DFT results

TiNiCu2 intermetallic, (001) thin film, t_film ≈ 10 Å, surface ∥ parent {001}_tet, Co replacing the outermost Cu by vdW-DF-cx => work function Φ 3.85 eV
SrNi2In2 intermetallic (C2/m), (110) surface, 11.4-Å-thick slab by DFT-HSE06 => work function Φ 3.89 eV
BaRh2In5, (010) film, about 8 Å thick (on the ordered crystal's own axes), with Mg for the outermost In by DFT-HSE06 => work function Φ 3.23 eV
NbRhAl2 intermetallic, (110) thin film, thickness: approx. 8 Å, indexing: ordered cell, substitution: Ru for outermost Al by DFT-HSE06 => work function Φ 4.76 eV
Ni8N (nickel nitride) (Fm-3m), (111) surface, 12.3-Å-thick slab by HISS (remark: doubtful: this k-mesh is coarse for a metal) => work function Φ 4.51 eV
InSb2Te4, neutral vacancy on the In sublattice (V_In) in a sheet, 28-atom supercell by WC => work function Φ 4.47 eV
PdNi (P3m1), (11-20) surface, 5.3 Å film by DFT-HSE06 => work function Φ 4.62 eV
Hf6AgSb2 (hafnium silver antimonide), (10-10) thin film, thickness: approx. 13 Å, indexing: ordered cell, substitution: Ti for outermost Hf by DFT-HSE06 (remark: doubtful) => work function Φ 3.76 eV
Zr2Pd3NiAl2 intermetallic (P3m1), (11-20) surface, 8.4-Å-thick slab by HISS => work function Φ 4.31 eV
CaPd4In2 (P42/mnm), (100) surface, 7.8 Å film by DFT-r2SCAN => work function Φ 3.84 eV
CsCo3O6 (C2/m), (010) surface, 8.4 Å film by DFT-PBEsol => work function Φ 5.02 eV
TiWN (titanium tungsten nitride) (I4_1md), (110) surface, 4.5-Å-thick slab by v2-sregTM => work function Φ 3.86 eV
Ti5Ru intermetallic (P4/mmm), (110) surface, 4.3-Å-thick slab by DFT-r2SCAN => work function Φ 4.12 eV
Ta2NbP (tantalum niobium phosphide), (010) thin film, thickness ≈ 14 Å, indices referred to the ordered cell by DFT (LDA) => work function Φ 4.13 eV
SrAu2ZnSn intermetallic (I-4m2), (100) surface, 4.4-Å-thick slab by r2SCAN+SOC => work function Φ 3.69 eV
FePd2Zn intermetallic, (110) thin film, approx. thickness 8 Å, Ag instead of the outermost Zn by DFT-PBEsol => work function Φ 4.76 eV
SrTiSn3 intermetallic (P6_3/mmc), (11-20) surface, 13.8-Å-thick slab by vdW-DF-cx => work function Φ 3.97 eV
La2Ag2O5 (lanthanum silver oxide) (C2/m), (100) surface, 18.4-Å-thick slab by DFT-r2SCAN (remark: doubtful) => work function Φ 4.78 eV
Ta2Pd intermetallic (Fmmm), (001) surface, 12.8-Å-thick slab by MS0 => work function Φ 4.91 eV
LiLaGe2 (lithium lanthanum germanide) (Pnma), (001) surface, 21.5-Å-thick slab by DFT-PBEsol => work function Φ 3.49 eV
WMoIrAg intermetallic, (001) thin film, thickness ≈ 10 Å, indices referred to the ordered cell by rev-vdW-DF2 => work function Φ 4.48 eV
HfTaMn2 (P4/mmm), (110) surface, 4.3 Å film by DFT-HSE06 (remark: doubtful) => work function Φ 4.36 eV
HfZrTi2N4 (hafnium zirconium titanium nitride) (P4mm), (110) surface, 6.6-Å-thick slab by DFT-PBEsol => work function Φ 2.53 eV
Sc2InS (scandium indium sulfide), (11-20) thin film, thickness: approx. 9 Å, indexing: ordered cell, substitution: Te for outermost S by MS-PBEl => work function Φ 3.19 eV